Calculated properties

| formula | system | functional | remark | a_iso(¹¹⁵In) [MHz] | smallest-magnitude principal value of the ¹¹⁵In hyperfine tensor [MHz] | ¹¹⁵In hyperfine coupling tensor principal component (intermediate in magnitude) [MHz] | ¹¹⁵In hyperfine interaction along the principal axis of strongest coupling [MHz] |
|---|---|---|---|---|---|---|---|
| amorphous InGaZnO_x (In/Ga/Zn molar ratio 1/2/1) | In atom (neighbours O at 2.05, 2.18, 2.20, 2.21, 2.21 and 2.49 Å; nearest metal Ga at 3.11 Å; 4.61 Å from the defect) at an O vacancy (charge +1; the missing O was bonded to 3 Ga; nearest metals Ga at 1.8 Å, Ga at 1.9 Å, Ga at 2.2 Å, Zn at 2.8 Å and Ga at 3.5 Å) | r²SCAN | not checked against measurements; a learned potential made the glass; this method's Ga and In couplings were 30 to 70% too small in two measured radicals; the isotropic part lacks core polarization; this form is never the stable one in HSE06 | 52.4 | 51.5 | 51.8 | 53.8 |
| amorphous InGaZnO_x (In/Ga/Zn molar ratio 3/1/1) | In atom (neighbours O at 2.09, 2.12, 2.17, 2.24 and 2.25 Å; nearest metal Ga at 2.97 Å; 6.62 Å from the defect) at an O vacancy holding one H (charge 0; as H on metal; the missing O was bonded to 2 In and 2 Zn; nearest metals Zn at 1.9 Å, In at 2.3 Å, In at 2.3 Å, Zn at 2.5 Å and Zn at 3.1 Å) | r²SCAN | not checked against measurements; a learned potential made the glass; it may ionize in a larger cell; this method's Ga and In couplings were 30 to 70% too small in two measured radicals; the isotropic part lacks core polarization; this form is never the stable one in HSE06 | 115 | 114 | 114 | 117 |
| melt-quenched amorphous InGaZnO4 (quench rate 270 K/ps) | In atom (neighbours O at 2.05, 2.06, 2.10, 2.21 and 2.22 Å; nearest metal Ga at 3.30 Å; 6.01 Å from the defect) at an O vacancy holding one H (charge 0; as H on metal; the missing O was bonded to 2 In and 1 Ga; nearest metals In at 2.0 Å, In at 2.1 Å, Ga at 2.2 Å, Ga at 3.4 Å and In at 3.5 Å) | r²SCAN | not checked against measurements; a learned potential made the glass; the structure isn't a minimum in HSE06; this method's Ga and In couplings were 30 to 70% too small in two measured radicals; the isotropic part lacks core polarization; this form is never the stable one in HSE06 | 26.9 | 23.8 | 24.7 | 32.2 |
| a-In-Zn-O (cation ratio In:Zn = 1:1) | In atom (neighbours O at 2.07, 2.15, 2.22 and 2.23 Å; nearest metal Zn at 3.12 Å; 2.8 Å from the defect) with the most spin in its sphere at an O vacancy holding one H (charge 0; as H on metal; the missing O was bonded to 3 In; nearest metals In at 2.0 Å, In at 2.3 Å, Zn at 2.8 Å, In at 2.8 Å and Zn at 3.2 Å) | LAK on r2SCAN geometries | not checked against measurements; a learned potential made the glass; it may ionize in a larger cell; the isotropic part lacks core polarization; this form is never the stable one in HSE06 | 3048 | 2975 | 2986 | 3183 |
| a-In-Ga-O (cation ratio In:Ga = 3:1) | In atom (neighbours O at 2.06, 2.09, 2.18, 2.24 and 2.28 Å; nearest metal Ga at 3.03 Å; 2.2 Å from the defect) at an O vacancy with one H 3.9 Å away (charge 0; as H on metal; the missing O was bonded to 1 In and 2 Ga; the metals nearest to the vacant site are Ga at 1.4 Å, In at 2.2 Å, In at 2.5 Å, In at 2.6 Å and In at 3.6 Å) | HSE06 on r2SCAN geometries | not checked against measurements; a learned potential made the glass; this method's Ga and In couplings were 30 to 70% too small in two measured radicals; the isotropic part lacks core polarization; this form is never the stable one in HSE06 | 469 | 442 | 443 | 522 |
| amorphous InGaZnO_x (In/Ga/Zn molar ratio 10/1/1) | In atom (neighbours O at 2.05, 2.10, 2.12 and 2.16 Å; nearest metal In at 3.13 Å; 2.19 Å from the defect) at an O vacancy (charge +1; the missing O was bonded to 3 In; nearest metals In at 2.2 Å, In at 2.3 Å, In at 2.8 Å, Zn at 3.6 Å and In at 3.7 Å) | LAK on r2SCAN geometries | not checked against measurements; a learned potential made the glass; it may ionize in a larger cell; the isotropic part lacks core polarization; this form is never the stable one in HSE06 | 952 | 917 | 920 | 1018 |
| amorphous InGaZnO_x (In/Ga/Zn molar ratio 5/1/6) | In atom (neighbours O at 2.13, 2.15, 2.15, 2.19 and 2.21 Å; nearest metal In at 3.29 Å; 5.07 Å from the defect) at an O vacancy holding one H (charge 0; as H on metal; the missing O was bonded to 1 In, 1 Ga and 1 Zn; nearest metals Ga at 2.0 Å, In at 2.1 Å, Zn at 2.5 Å, Zn at 3.3 Å and Zn at 3.7 Å) | LAK on r2SCAN geometries | not checked against measurements; a learned potential made the glass; it may ionize in a larger cell; the isotropic part lacks core polarization; this form is never the stable one in HSE06 | 55.1 | 53.6 | 53.7 | 58.1 |
| amorphous InGaZnO_x (In/Ga/Zn molar ratio 1/3/6) | In atom (neighbours O at 2.08, 2.10 and 2.14 Å; nearest metal Zn at 2.96 Å; 3.41 Å from the defect) with the most spin in its sphere at an O vacancy holding one H (charge 0; as H on metal; the missing O was bonded to 4 Zn; nearest metals Zn at 1.8 Å, Zn at 2.2 Å, Zn at 2.8 Å, Zn at 2.9 Å and In at 3.4 Å) | r²SCAN | not checked against measurements; a learned potential made the glass; it may ionize in a larger cell; this method's Ga and In couplings were 30 to 70% too small in two measured radicals; the isotropic part lacks core polarization; this form is never the stable one in HSE06 | 6538 | 6476 | 6479 | 6657 |